crystal; space group; case; method; remark; result
V3AlC; #221; wavelength: 450, thickness: 10; GGA-PBEsol; -; "plasma energy (minimum over polarisation directions) 2.86 eV; 450 nm reflectivity 49 %; −ε′/ε″ (450 nm) 0.00; lightness L* 79; CIE a* -4; b* 5"
thallium calcium bromide; #63; -; HSE; -; calculated minimum direct band gap 4.75 eV
LiCrSe2; #58; -; r²SCAN; the magnetic order is undecided; net magnetic moment μ 0.75 μB per atom
TaNbS; #129; -; r²SCAN+rVV10; -; "width of the spectral range with hyperbolic behavior 0.00 eV; CIE 1976 a,b chroma 7; lightness L* 78; CIE a* 0.00; b* 7; plasma energy (minimum over polarisation directions) 2.21 eV"
NaAu5Cd4; #123; -; r²SCAN+rVV10; -; atomic volume 18.9 A^3/atom
CsAgCdS2; #67; -; r²SCAN+rVV10; -; formation energy -0.86 eV per atom
Pb3SnSe3I2; #156; -; r²SCAN with spin-orbit coupling; -; "r²SCAN spin-splitting energy ΔE at the VBM 33 meV; Rashba spin-orbit coupling strength at the top of the valence band in r2SCAN 1.15 eV Å; proportion of spin along one axis at the top of the valence band (r2SCAN meta-GGA) 50 %; overall single-axis fraction of the VBM spin texture (r2SCAN) 50 %; spin splitting at the bottom of the conduction band with the r2SCAN meta-GGA 24 meV"
Pd3In; #194; -; r²SCAN; -; "phonon-limited resistivity along the most conductive direction at room temperature 10.00 μΩ cm; ratio of the resistivity along the least conductive direction to that along the most conductive 1.42; electrical resistivity due to phonon scattering at 77 K, calculated with Ziman's formula and the r2SCAN functional 2.36 μΩ cm; temperature coefficient of the phonon-limited resistivity at room temperature in r2SCAN 0.349 % per K; electron transport lifetime τtr at room temperature (Drude model, r2SCAN) 23.2 fs; unscreened plasma frequency ωp from the r²SCAN functional 4.12 eV"
LiAuC2; #187; -; r²SCAN; -; "density 5.86 g/cm³; signed distance to the hull of all other phases (positive above) 449 meV per atom; cohesive energy of the solid 4.87 eV per atom"
LiPd4H3; #119; -; GGA-PBEsol; -; formation energy -0.24 eV per atom
ErOAt; #129; temperature: 300; r²SCAN+rVV10; -; "largest principal value of the lattice thermal conductivity tensor at room temperature from r²SCAN with van der Waals interactions 6.2 W/mK; lattice contribution to the thermal conductivity at room temperature (directional average, single isotope per element, r2SCAN + BTE) 4.35 W/mK; relative weight of four-phonon processes in the scattering of heat-conducting phonons at room temperature (r2SCAN Boltzmann transport) 10 %; Λ at κ_cum/κL = 0.5 (r2SCAN phonon BTE, 300 K) 10.7 nm"
BaAuGe; #187; -; GGA-PBEsol; -; "phonon-limited resistivity along the most conductive direction at room temperature 58.02 μΩ cm; ratio of the resistivity along the least conductive direction to that along the most conductive 6.77; ρph(77 K) from Ziman's resistivity formula 18.42 μΩ cm; temperature coefficient of the phonon-limited resistivity at room temperature 0.34 % per K; Drude scattering time τ at room temperature 3.7 fs; plasma frequency (PBEsol) 4.06 eV"